rev-vdW-DF2 on r2SCAN+rVV10 geometries predicts that the reaction Al-O + HCl → Al-Cl + H-O of one molecule with one Al-O bond in amorphous Al2SiO5 (at one 1.92 Å bond picked for a low transition state, with the attacked Al bonded to 5 O, and the leaving O to 3 Al at angles of 124° and 127° to the bond) (remark: the same calculation in r2SCAN+rVV10 missed its lab check on reaction energies; a learned potential made the glass; the search is unsure in glasses with a metal) has a ΔEr with respect to the isolated gas molecule and the empty glass host (exothermic if < 0) of -0.73 eV.
rev-vdW-DF2//r2SCAN+rVV10 predicts that the reaction H2O → OH* + H* (dissociative adsorption) on unpassivated GaN(101̄0) surface (0.99 nm² cell) (remark: not checked against measurements) has an E_rxn (product vs. separated reactants) of -1.92 eV and a product energy referenced to the separated reactants, at the energetically preferred site found of -2.25 eV.
rev-vdW-DF2 gives Al(N(CH₃)₂)Cl₂* → AlCl₂* + N(CH₃)₂* on the Al-terminated NiAl(100) surface (remark: this method puts whole depositions too far uphill) a ΔEr (each adsorbed species calculated separately) of 0.28 eV.
r2SCAN+rVV10 gives the etch step (*N)2SiF2 + H2O(g) → (*N)SiF2(OH) + *NH (H2O breaking the Si-N back bond; once the site has reacted with 1 HF) on β-Si₃N₄(101̄0) with a mixed termination of 4.5 NH₂ nm⁻² and 4.5 NH nm⁻² (1.32 nm² cell) (remark: not checked against measurements; other bonds change too) a net energy change from non-interacting reactants to product at the preferred site among those tested of -0.85 eV.
rev-vdW-DF2//r2SCAN+rVV10 gives the reaction O-H* + O-SiH2I* → (O)2SiH2* + HI (later ligand exchange; following O-H* + SiH2I2 → O-SiH2I* + HI; the grafted Si is bonded to one O of the surface) on amorphous InGaZnO₄ with an areal OH density of 6.9 groups/nm² (1.16 nm² cell) (remark: not checked against measurements; one patch of a glass that a learned potential made) a ΔE to the non-interacting products (reaction energy) of 0.34 eV, a ΔEr to the adsorbed product state, prior to desorption of -0.04 eV and an E_des (product) of 0.38 eV.
rev-vdW-DF2 gives the reaction CH3CH2I* → C2H5* + I* on Cu(111) (remark: not checked against measurements) a ΔEr (each adsorbed species calculated separately) of -0.65 eV.
optB88-vdW//rev-vdW-DF2 predicts that the reaction Hf(CpH)(NH2)Cl* → Hf(CpH)Cl* + NH2* on Hf/N-terminated HfN(100) (remark: this method puts whole depositions too far uphill) has a ΔEr (each adsorbed species calculated separately) of 0.83 eV.
r2SCAN+rVV10//rev-vdW-DF2 gives the reaction Ru(chd)(CO)2* → Ru(chd)(CO)* + CO* on Al/Ru-terminated RuAl(110) (chd: 1,3-cyclohexadiene) (remark: this method puts whole depositions too far uphill; the slab's lower magnetic state isn't used) a ΔEr (each adsorbed species calculated separately) of -0.41 eV.
rev-vdW-DF2//r2SCAN+rVV10 gives the etch step *OH + *OH → *O + H2O(g) (H2O forming from OH and a neighbouring OH; once the site has reacted with 2 HBr) on clean (11̄02) face of α-phase Al₂O₃ (1.22 nm² cell) (remark: not checked against measurements; other bonds change too; the initial surface may have a lower form) a reaction energy (to the separated products, at the best site found) of 2.68 eV.
optB88-vdW//rev-vdW-DF2 gives surface decomposition of C₂H₅* to C₂H₄* + H* on the Al termination of Ni₂Al₃(101̄1) (remark: not checked against measurements) a ΔEr (each adsorbed species calculated separately) of -0.26 eV.
r2SCAN+rVV10//rev-vdW-DF2 predicts that the dissociation of adsorbed CH₃OH to adsorbed CH₃ and OH on the Mo(110) surface with C₆H₆ preadsorbed at a coverage of 1.7 nm⁻² (1.75 nm² cell) (remark: not checked against measurements) has a ΔEr (each adsorbed species calculated separately) of -2.08 eV.
r2SCAN+rVV10//rev-vdW-DF2 gives the decomposition of adsorbed CCCHCC into adsorbed CCHCC and adsorbed C on Al/Cu-terminated θ-CuAl₂(101) (remark: not checked against measurements; the surface itself rearranges) a ΔEr (each adsorbed species calculated separately) of 0.95 eV.
r2SCAN on r2SCAN+rVV10 geometries gives the reaction Nb-O + H2 → Nb-H + H-O of one molecule with one Nb-O bond in amorphous Nb2O5 (at one 3.99 Å bond picked for a low transition state, with the attacked Nb bonded to 6 O, and the leaving O to 2 Nb at angles of 55° and 167° to the bond) (remark: the same calculation in r2SCAN+rVV10 missed its lab check on reaction energies; a learned potential made the glass; other bonds change too; the search is unsure in glasses with a metal; reducing the cations instead may be far more favourable; the attacked bond doesn't fully break; counted from a lower form of the glass) a ΔEr with respect to the isolated gas molecule and the empty glass host (exothermic if < 0) of 0.42 eV.
RPBE//r2SCAN+rVV10 predicts that the etch step (*Ge)(*GeH)GeBr2 + Br2(g) → (*Ge)GeBr3 + *GeHBr (Br2 breaking the Ge-Ge chain bond; once the site has reacted with 1 HBr) on Ge(110) capped by a monolayer of H, one on each topmost Ge (1.36 nm² cell) (remark: not checked against measurements; other bonds change too) has a product energy with respect to the separated reactants of -1.52 eV.
r2SCAN+rVV10//rev-vdW-DF2 gives SiH₂I₂(a) → SiHI₂(a) + H(a) on Si-terminated t-MoSi₂(112) predosed to a coverage of 5.6 I atoms/nm² (1.24 nm² cell) (remark: not checked against measurements; the surface itself rearranges; the layer rearranges into a higher form than its reference, and a lower one may exist; the search may have missed a lower arrangement of the layer) a ΔEr (each adsorbed species calculated separately) of 0.09 eV.
rev-vdW-DF2 gives the reaction Pt(CH3)2(CO)2* + O* → Pt(CH2)(CH3)(CO)2* + OH* on Pt(111) (remark: this method puts whole depositions too far uphill; a bond is so stretched that an adsorbate may be little more than its pieces; a ligand is bound by another atom than usual) a ΔEr (each adsorbed species calculated separately) of -0.28 eV.
RPBE//rev-vdW-DF2 predicts that the reaction Si3H8* → SiH3SiHSiH3* + H* on Si-terminated tetragonal WSi2(112) precovered with 9.6 Si per nm² (1.24 nm² cell) (remark: not checked against measurements; the surface itself rearranges) has a ΔEr (each adsorbed species calculated separately) of -1.16 eV.
RPBE//rev-vdW-DF2 gives the splitting of surface-bound SiH₂I₂ into surface-bound SiH₂I and I on the Ni/Si-terminated (111) face of NiSi already carrying 6.9 adsorbed chlorine atoms per square nanometer (1.16 nm² cell) (remark: not checked against measurements; it may split as it lands) a ΔEr (each adsorbed species calculated separately) of 0.56 eV.
RPBE//rev-vdW-DF2 gives the reaction Mo(NH3)(PF3)5* → Mo(NH2)(PF3)5* + H* on Mo/N-terminated β-Mo2N(001) (remark: this method puts whole depositions too far uphill) a ΔEr (each adsorbed species calculated separately) of -0.34 eV.
r2SCAN+rVV10//rev-vdW-DF2 gives CH₃CH* dissociation into CH₃* + CH* on ScSi(010) with a mixed Sc/Si termination (c < a < b) (remark: not checked against measurements) a ΔEr (each adsorbed species calculated separately) of -0.56 eV.
RPBE//rev-vdW-DF2 predicts that the reaction HI* → H* + I* on Ir(111) precovered with 7.8 CO per nm² (1.03 nm² cell) (remark: not checked against measurements; the layer rearranges into a higher form than its reference, and a lower one may exist; an adsorbed state may be short-lived) has a ΔEr (each adsorbed species calculated separately) of -1.48 eV.
r2SCAN+rVV10 gives the reaction Ga(CH3)2* + H* → GaCH3* + CH4(g) (elimination from an adsorbed fragment; the group's CH3 leaves with the other site's H, and its Ga atom bonds to that site) at the two atoms of one dimer (Si-Ga(CH3)2 and Si-H) on otherwise H-covered Si(001)-2×1 (2.36 nm² cell) (remark: not checked against measurements) an E(separated products) − E(initial state) of 0.90 eV, an energy change to the adsorbed products, before desorption of 0.70 eV and an energy cost of releasing the product molecule from the surface into the gas phase of 0.19 eV.
HSE06-D3(BJ)//r2SCAN+rVV10 with a ωB97M-V cluster correction gives the reaction O-H* + Zr(NMe2)4 → O-Zr(NMe2)3* + HNMe2 (first ligand exchange) on OH-functionalized amorphous SiO₂ (4.1 groups/nm²) (1.45 nm² cell) (remark: not checked against measurements; one patch of a glass that a learned potential made; other bonds change too) an energy of reaction ΔEr (reactants and products both separated) of -1.80 eV, an energy of reaction with all products still adsorbed, relative to the isolated reactants of -2.71 eV and an energy cost of releasing the product molecule from the surface into the gas phase of 0.91 eV.
optB88-vdW//rev-vdW-DF2 predicts that the reaction AlCpI2* → AlCpI* + I* on Al/Cu-terminated η2-CuAl(001) (axes b < c < a) (remark: this method puts whole depositions too far uphill; an adsorbate's ring lies on the surface, and has nearly left its metal; an adsorbate has partly split) has a ΔEr (each adsorbed species calculated separately) of 0.42 eV.
RPBE//rev-vdW-DF2 predicts that the reaction Ta((CH3)3CN)(HN(CH3)2)(N(CH3)2)(NH)* → Ta((CH3)3CN)(N(CH3)2)(NH)* + HN(CH3)2* on N-terminated ε-TaN(10-11) (remark: this method puts whole depositions too far uphill) has a ΔEr (each adsorbed species calculated separately) of -1.35 eV.
RPBE//rev-vdW-DF2 gives the decomposition of surface-bound N₂O to surface-bound NO and N on Ru(0001) with 4.9 coadsorbed C₂H₅ per nm² (1.02 nm² cell) (remark: not checked against measurements; the layer has a lower arrangement that the search missed; the search may have missed a lower arrangement of the layer) a ΔEr (each adsorbed species calculated separately) of -2.04 eV.
r2SCAN+rVV10 gives the reaction Zr-O + HCl → Zr-Cl + H-O of one molecule with one Zr-O bond in amorphous Zr₂Al₂O₇ network (at one 2.18 Å bond picked as typical, with the attacked Zr bonded to 7 O, and the leaving O to 1 Al and 3 Zr at angles of 99°, 99° and 131° to the bond) (remark: this method missed its lab check on reaction energies; a learned potential made the glass; other bonds change too; the search is unsure in glasses with a metal; the molecule falls apart with no barrier; the attacked bond doesn't fully break; includes a lasting rearrangement of the glass) a ΔEr with respect to the isolated gas molecule and the empty glass host (exothermic if < 0) of 2.03 eV.
r2SCAN+rVV10 predicts that the reaction Ga(CH3)3(g) → Ga(CH3)2* + CH3* (dissociative adsorption; Ga(CH3)2 goes to the N atom and CH3 to the Ga atom) at two bonded surface atoms (bare Ga and bare N) on bare GaN(101̄0) slab with one Si replacing the nearest like top-layer atom that is not bonded to the active site (1.32 nm² cell) (remark: not checked against measurements) has an E_rxn (product vs. separated reactants) of -2.61 eV.
r2SCAN+rVV10//rev-vdW-DF2 predicts that Si₂Cl₆* → 2 SiCl₃* on Si-terminated NbSi₂(101̄2) with 3.9 nm⁻² of preadsorbed Si (1.53 nm² cell) (remark: not checked against measurements; the surface itself rearranges; the search may have missed a lower arrangement of the layer) has a ΔEr (each adsorbed species calculated separately) of -1.65 eV.
r2SCAN on r2SCAN+rVV10 geometries gives the reaction Ge-Ge + H2 → Ge-H + H-Ge of one molecule with one Ge-Ge bond in amorphous GeSe network (at one 2.52 Å bond picked as typical, with the attacked Ge bonded to 4 Ge, and the leaving Ge to 2 Se and 2 Ge at angles of 85°, 114° and 120° to the bond) (remark: the same calculation in r2SCAN+rVV10 missed its lab check on reaction energies; a learned potential made the glass; other bonds change too) a ΔEr with respect to the isolated gas molecule and the empty glass host (exothermic if < 0) of 0.96 eV.
r2SCAN+rVV10//rev-vdW-DF2 gives Al(CH₃)₃Cl(a) → Al(CH₃)₂Cl(a) + CH₃(a) on the nickel (111) surface (remark: this method puts whole depositions too far uphill; a bond is so stretched that an adsorbate may be little more than its pieces; a pose with a barely broken bond is lower) a ΔEr (each adsorbed species calculated separately) of -0.26 eV.
RPBE//r2SCAN+rVV10 predicts that the reaction Ga(CH3)2* + H* → GaCH3* + CH4(g) (elimination from an adsorbed fragment; the group's CH3 leaves with the other site's H) at two bonded surface atoms (In-H and N-Ga(CH3)2) on otherwise clean InN(101̄0) surface (1.61 nm² cell) (remark: not checked against measurements; a carrier lies partly on the slab's underside; the surface rearranged as it relaxed) has a ΔE to the non-interacting products (reaction energy) of -0.44 eV, a ΔEr to the adsorbed product state, prior to desorption of -0.29 eV and an E_des (product) of -0.15 eV.